Simulation summary

Calculations on the reaction MoO2(acac)2 → MoO(acac)2* + O* (MoO2(acac)2 = bis(acetylacetonato)dioxomolybdenum) at a full inhibitor layer of aniline (bound by aniline → C6H6N* + ½ H2; 2.7 per nm²) on bare W(110) (1.48 nm² cell) with rev-vdW-DF2//r2SCAN+rVV10 (remark: not checked against measurements) yield a ΔEr for forming the adsorbed products from the non-interacting reactants of -2.22 eV.

Calculations on the reaction Ru(acac)(CO)2* + H2 → RuH(CO)2* + Hacac on amorphous MoO3 with 4.1 OH per nm² (a model of molybdenum's native oxide), carrying the product of O-H* + Ru(acac)2(CO)2 → O-Ru(acac)(CO)2* + Hacac (1.46 nm² cell, gas at 10 Pa) with transition-state theory on optB88-vdW//r2SCAN+rVV10 (remark: not checked against measurements; a lower path may exist; one patch of a glass that a learned potential made; the precursor's own reaction is doubtful) yield an Arrhenius activation energy of the surface reaction starting from the adsorbed state at 250 °C of 1.86 eV, a log10 of the surface reaction rate constant relative to the adsorbed state, k in s⁻¹, T = 250 °C of -6.2, a common logarithm of the rate coefficient for the reverse process (per second) at 250 °C of -4.0 and a decadic logarithm of the reaction probability per incident molecule at 250 °C of -19.0.

Calculations on the reaction Si-H* + MoO2(acac)2 → Si-MoO2(acac)* + Hacac (MoO2(acac)2 = bis(acetylacetonato)dioxomolybdenum) on Si(100)-2×1:H, with a single H on every dimer atom (2.36 nm² supercell) with r2SCAN+rVV10 yield a H–O separation at the saddle point for the bond that forms of 1.20 Å, a Mo–Si separation at the saddle point for the bond that forms of 3.14 Å, a Si–H separation at the saddle point for the bond that breaks of 1.84 Å and a lower bound on the imaginary frequency of the transition state of 1041 1/cm.

With r2SCAN+rVV10, we obtain for the reaction Mo(cht)(CO)3 → Mo(cht)(CO)2* + CO* (Mo(cht)(CO)3 = tricarbonyl(cycloheptatriene)molybdenum) at a full inhibitor layer of 3-hexyne (bound by hexyne → C6H9* + ½ H2; 2.8 per nm²) on bare TiN(100) surface (1.78 nm² supercell) (remark: not checked against measurements; from a constrained structure, not a true saddle) a transition-state energy referenced to the reactants at infinite separation of 1.18 eV, an activation barrier relative to the adsorbed state of 1.86 eV and a ΔETS, inhibited minus uninhibited surface, each at its best site of 2.24 eV.

Calculations on MoO2Cl2 adsorbed on a full inhibitor layer of (dimethylamino)trimethylsilane (bound by SiMe3(NMe2) + F* → C2H6N* + SiC3H9F; 2.5 per nm²) on amorphous HfO2 bearing 6.7 fluorine atoms per square nanometer (1.19 nm² supercell) with transition-state theory on HSE06-D3(BJ)//r2SCAN+rVV10 (remark: not checked against measurements; one patch of a glass that a learned potential made; the slab has a lower form; with estimated vibrations) yield an activation energy for molecular desorption from the Arrhenius equation at 400 °C of 1.30 eV, a base-10 logarithm of the rate constant for desorption of the intact molecule in s⁻¹ at 250 °C of 5.5, a base-10 logarithm of the rate constant for desorption of the intact molecule in s⁻¹ at 400 °C of 8.3 and a base-10 logarithm of the rate constant for desorption of the intact molecule in s⁻¹ at 550 °C of 10.0.

Calculations on MoCl5 adsorbed on (0001) face of ruthenium with atomic oxygen adsorbed in one of every four hcp hollows (2×2 periodicity) (1.01 nm² supercell) with transition-state theory on rev-vdW-DF2//r2SCAN+rVV10 (remark: not checked against measurements) yield an activation energy for molecular desorption from the Arrhenius equation at 250 °C of 3.47 eV, a base-10 logarithm of the rate constant for desorption of the intact molecule in s⁻¹ at 150 °C of -22.9, a base-10 logarithm of the rate constant for desorption of the intact molecule in s⁻¹ at 250 °C of -14.9, a base-10 logarithm of the rate constant for desorption of the intact molecule in s⁻¹ at 350 °C of -9.6 and a base-10 logarithm of the rate constant for desorption of the intact molecule in s⁻¹ at 450 °C of -5.8.

Calculations on the reaction Ru(acac)3 → Ru(acac)2* + acac* (Ru(acac)3 = tris(acetylacetonato)ruthenium) on bare Co(0001) slab (in-plane cell area 1.47 nm², pressure of the gas 10 Pa) with transition-state theory on optB88-vdW//r2SCAN+rVV10 (remark: r2SCAN+rVV10 missed its lab check on sticking probabilities; crowded by its periodic images; from a constrained structure, not a true saddle; the adsorbed molecule has a nearly broken bond; with estimated vibrations) yield an Arrhenius activation energy of the surface reaction starting from the adsorbed state at 250 °C of 0.46 eV, a log10 of the surface reaction rate constant relative to the adsorbed state, k in s⁻¹, T = 250 °C of 7.2 and a log10 of the site-normalized forward reaction rate in s⁻¹ at 250 °C, treating the reaction as irreversible of 4.1.

Calculations on the reaction O-H* + MoCl5 → O-MoCl4* + HCl at a full inhibitor layer of acetylacetone (enol) (bound by Hacac + OH* → C5H7O2* + H2O; 3.6 per nm²), less one molecule per cell, on amorphous Al2O3 with 7.2 OH per 100 Å² of surface (in-plane cell area 1.11 nm², pressure of the gas 10 Pa) with transition-state theory on r2SCAN+rVV10 (remark: not checked against measurements; a product has no bond to the surface, and might desorb; a surface atom is drawn up, over an unknown barrier; from a constrained structure, not a true saddle; one patch of a glass that a learned potential made; the slab has a lower form; the top may be a constrained point on the way into the layer; with estimated vibrations) yield a log10 of the net rate per site in s⁻¹ at 250 °C, ignoring competing reactions of 2.3, a log10 of the net rate per site in s⁻¹ at 400 °C, ignoring competing reactions of 1.7 and a log10 of the net rate per site in s⁻¹ at 550 °C, ignoring competing reactions of 1.3.

Calculations on the reaction [C7H18NO2Si]* + Ru(tmm)(CO)3 → [C7H18NO2Si]Ru(tmm)(CO)2* + CO (Ru(tmm)(CO)3 = tricarbonyl(trimethylenemethane)ruthenium) at a full inhibitor layer of (3-aminopropyl)triethoxysilane (bound by APTES + H* → SiC7H18NO2* + C2H6O; 0.7 per nm²) on methylated amorphous SiO2 (a model of SiOCH), with 2.8 Si-CH3 and 1.4 OH per nm² (1.45 nm² cell) with ωB97M-V//r2SCAN+rVV10 (remark: not checked against measurements; an unconfirmed saddle; one patch of a glass that a learned potential made; the slab may have a lower form) yield a transition-state energy referenced to the reactants at infinite separation of 1.14 eV and an activation barrier relative to the adsorbed state of 1.85 eV.

Calculations on H2 adsorbed on a full inhibitor layer of acetic acid (bound by AcOH → C2H3O2* + ½ H2; 7.2 per nm²) on bare Pt(111) slab (1.67 nm² supercell) with r2SCAN+rVV10 (remark: a bond of the adsorbed molecule is much longer than in the gas) yield a shortest distance from the molecule's H to the surface's Pt of 1.69 Å, a maximum H-H bond elongation in the molecule upon adsorption of 22 % and a net QTAIM (Bader) charge of the adsorbed species of 0.12 e.

With r2SCAN+rVV10, we obtain for the reaction MoCl5 → MoCl3* + Cl* + Cl* (in which further bonds part too) on bare tetragonal W2N(001), of the β-Mo2N type (1.46 nm² cell) (remark: this method missed its lab check on barriers; the slab has a lower form) an activation barrier relative to the adsorbed state of 0.39 eV and a transition-state energy referenced to the reactants at infinite separation of -7.82 eV.

Calculations on H2 adsorbed on amorphous WO3 with 4.1 OH per nm² (a model of tungsten's native oxide), carrying the product of O-H* + Ru(cymene)(chd) → O-Ru(chd)(cymene·H)* (1.46 nm² supercell) with transition-state theory on rev-vdW-DF2//r2SCAN+rVV10 (remark: not checked against measurements; one patch of a glass that a learned potential made) yield a base-10 logarithm of the rate constant for desorption of the intact molecule in s⁻¹ at 150 °C of 12.2, a base-10 logarithm of the rate constant for desorption of the intact molecule in s⁻¹ at 250 °C of 12.2, a base-10 logarithm of the rate constant for desorption of the intact molecule in s⁻¹ at 350 °C of 12.2 and a base-10 logarithm of the rate constant for desorption of the intact molecule in s⁻¹ at 450 °C of 12.1.

With optB88-vdW//r2SCAN+rVV10, we obtain for the reaction Si2Cl6 → Si(SiCl3)Cl2* + Cl* at a full inhibitor layer of aniline (bound by aniline → C6H6N* + ½ H2; 5.4 per nm²), less one molecule per cell, on bare Cu(111) (1.48 nm² cell) (remark: not checked against measurements) a transition-state energy referenced to the reactants at infinite separation of 1.31 eV, an activation barrier relative to the adsorbed state of 1.82 eV, a ΔETS, inhibited minus uninhibited surface, each at its best site of 1.17 eV and a ΔEr for forming the adsorbed products from the non-interacting reactants of -0.58 eV.

With r2SCAN+rVV10, we obtain for bare β-Mo2N(001) (1.44 nm² supercell) (remark: r2SCAN+rVV10's magnetism here may be an artefact; the slab has a lower form) an electron work function of 3.78 eV.

With transition-state theory on rev-vdW-DF2//r2SCAN+rVV10, we obtain for the reaction Mo(CO)6 → Mo(CO)5* + CO* at a full inhibitor layer of octylphosphonic acid (bound by OctPO3H2 → PC8H18O3* + ½ H2; 5.9 per nm²) on bare Mo(110) (1.54 nm² cell, gas at 10 Pa) (remark: not checked against measurements; from a constrained structure, not a true saddle; the final products' energy is unknown; the inhibitors move aside, over an unknown barrier; with estimated vibrations) a log10 of the net rate per site in s⁻¹ at 150 °C, ignoring competing reactions of -167.4, a log10 of the net rate per site in s⁻¹ at 250 °C, ignoring competing reactions of -136.1 and a log10 of the net rate per site in s⁻¹ at 350 °C, ignoring competing reactions of -114.8.

With transition-state theory on rev-vdW-DF2//r2SCAN+rVV10, we obtain for the reaction C4H12NOSi* + H2 → C4H13NOSi + H* at a full inhibitor layer of bis(dimethylamino)dimethylsilane (bound by SiMe2(NMe2)2 + H* → SiC4H12N* + C2H7N; 2.8 per nm²) on native cobalt oxide, modelled as wurtzite CoO(0001) with 5.7 bridging OH/nm² (in-plane cell area 1.40 nm², pressure of the gas 10 Pa) (remark: r2SCAN+rVV10 missed its lab check on layers' densities and losses; this method nearly closes the oxide's gap) an Arrhenius activation energy of the surface reaction starting from the adsorbed state at 250 °C of 0.57 eV, a log10 of the surface reaction rate constant relative to the adsorbed state, k in s⁻¹, T = 250 °C of 4.0, a common logarithm of the rate coefficient for the reverse process (per second) at 250 °C of 12.4 and a decadic logarithm of the reaction probability per incident molecule at 250 °C of -7.9.

With transition-state theory on rev-vdW-DF2//r2SCAN+rVV10, we obtain for MoCl5 adsorbed on a full inhibitor layer of bis(dimethylamino)dimethylsilane (bound by SiMe2(NMe2)2 → SiC4H12N* + C2H6N*; 1.3 per nm²), less one molecule per cell, on bare cubic TaN(100), distorted (1.54 nm² cell, gas at 10 Pa) (remark: not checked against measurements; its electronic state is in doubt; the ideal slab's distortion is peculiar to this cell; with estimated vibrations) a log10 of the equilibrium fractional coverage of the molecular (non-dissociated) precursor state at 400 °C, ignoring its reactions of 0.0.

With transition-state theory on rev-vdW-DF2//r2SCAN+rVV10, we obtain for the reaction Hf(NEtMe)4 → Hf(NEtMe)3* + NEtMe* (with further changes of bonds; Hf(NEtMe)4 = tetrakis(ethylmethylamido)hafnium) on clean NiSi(010) facet (space group No. 62 in the Pnma setting, shortest lattice vector b) (in-plane cell area 2.26 nm², pressure of the gas 10 Pa) (remark: this method missed its lab check on sticking probabilities; other bonds change too; the product can fall back, so it assumes a further step that takes 1 s; the saddle may be that of another motion; the slab has a lower form; with estimated vibrations) a log10 of the net rate per site in s⁻¹ at 150 °C, ignoring competing reactions of -10.9, a log10 of the net rate per site in s⁻¹ at 250 °C, ignoring competing reactions of -8.7, a log10 of the net rate per site in s⁻¹ at 350 °C, ignoring competing reactions of -9.0 and a log10 of the net rate per site in s⁻¹ at 450 °C, ignoring competing reactions of -10.6.

With ωB97M-V//r2SCAN+rVV10, we obtain for H2 adsorbed on β-Si3N4(0001) with 6.0 OH and 6.0 NH per nm², carrying the product of O-H* + Ru(acac)2(CO)2 → O-Ru(acac)(CO)2* + Hacac (1.50 nm² cell) (remark: not checked against measurements; the precursor's own reaction is doubtful; the slab has a lower form) a molecular adsorption energy (negative if bound) of -0.40 eV.

Calculations on the reaction Hf(NMe2)4 → C8H23HfN4* + H* (by C-H scission; Hf(NMe2)4 = tetrakis(dimethylamido)hafnium) at a full inhibitor layer of butanethiol (bound by BuSH → C4H9S* + H*; 5.1 per nm²), less one molecule per cell, on clean TiSi2(001) with the C54 structure (in-plane cell area 1.57 nm², pressure of the gas 10 Pa) with transition-state theory on r2SCAN+rVV10 (remark: not checked against measurements; a product has no bond to the surface, and might desorb; an unconfirmed saddle; assumes that the H is carried off; the slab has a lower form; with estimated vibrations) yield a log10 of the net rate per site in s⁻¹ at 150 °C, ignoring competing reactions of -23.9, a log10 of the net rate per site in s⁻¹ at 250 °C, ignoring competing reactions of -20.7 and a log10 of the net rate per site in s⁻¹ at 350 °C, ignoring competing reactions of -18.5.

With transition-state theory on r2SCAN+rVV10, we obtain for the reaction HfCp(NMe2)3 → Hf(C5H5)(NMe2)2* + NMe2* (HfCp(NMe2)3 = (cyclopentadienyl)tris(dimethylamido)hafnium) on bare WC(0001), W termination (in-plane cell area 0.88 nm², pressure of the gas 10 Pa) (remark: this method missed its lab check on sticking probabilities; crowded by its periodic images; with estimated vibrations) a log10 of the first-order pre-exponential factor for reaction of the adsorbed species in s⁻¹ at 250 °C of 13.0 and a log10 of the surface reaction rate constant relative to the adsorbed state, k in s⁻¹, T = 250 °C of 5.2.

Calculations on MoOCl4 adsorbed on (2×1)-reconstructed Si0.5Ge0.5(100) with each dimer atom capped by one H (1.22 nm² supercell) with r2SCAN+rVV10 (remark: not checked against measurements; an electron probably moves on adsorption; one random arrangement of the alloy) yield a molecular adsorption energy (negative if bound) of -0.88 eV.

Calculations on the reaction O-H* + Ru(tmm)(CO)3 → O-Ru(CO)3(tmm·H)* (Ru(tmm)(CO)3 = tricarbonyl(trimethylenemethane)ruthenium) on GaN(0001) with three OH and one H2O per four surface Ga atoms (in-plane cell area 1.05 nm², pressure of the gas 10 Pa) with transition-state theory on HSE06-D3(BJ)//r2SCAN+rVV10 (remark: r2SCAN+rVV10 missed its lab check on sticking probabilities; other bonds change too; the polar slab has an unscreened field; the slab has a lower form; with estimated vibrations) yield an Arrhenius activation energy of the surface reaction starting from the adsorbed state at 250 °C of 1.26 eV, a log10 of the surface reaction rate constant relative to the adsorbed state, k in s⁻¹, T = 250 °C of -0.1 and a log10 of the site-normalized forward reaction rate in s⁻¹ at 250 °C, treating the reaction as irreversible of -8.9.

With HSE06-D3(BJ)//r2SCAN+rVV10, we obtain for the reaction O-H* + Ru(cymene)(chd) → O-Ru(chd)(cymene·H)* (Ru(cymene)(chd) = (1,3-cyclohexadiene)(p-cymene)ruthenium) on hydroxylated m-ZrO2(-111) surface (4.5 bridging OH/nm²) (1.33 nm² supercell) (remark: not checked against measurements) a ΔEr for forming the adsorbed products from the non-interacting reactants of 0.00 eV.